Calculated properties

| compound | symmetry | theory | DOS(E_F) (with SOC) [per eV per atom] |
|---|---|---|---|
| PdBiSb | F-43m | r²SCAN+rVV10 | 0.27 |
| ReAg2RbCl8 | P-1 | r²SCAN+rVV10 | 0.25 |
| Am3O3S | R-3 | r²SCAN | 1.19 |
| AuNi4Ti | F-43m | r²SCAN | 0.62 |
| ordered TiTe1.5Se0.5 | Pm | r²SCAN+rVV10 | 0.36 |
| SnSc4C2As | P-6m2 | r²SCAN | 0.20 |
| BiGa2In4 | Cmmm | r²SCAN | 0.45 |
| SrIr3Ge2 | P6/mmm | r²SCAN | 0.37 |